PBEsol on HSE06 geometries predicts that the vacancy–Zr complex (V_{In}–Zr_{In}) in bixbyite indium sesquioxide (space group Ia-3) (charge -1, spin 1/2, on the In site with 6 O at a mean 2.18 Å and the In site with 6 O at a mean 2.19 Å, about C1 symmetry, nucleus: In with 6 O at 2.12 to 2.22 Å, 2.16 Å from the atom with the most spin) (remark: this charge is never the stable one) has a quadrupolar coupling constant C_Q of ¹¹⁵In of -97.7 MHz and a site spin magnetisation (Voronoi-cell integration) of -0.005 electrons.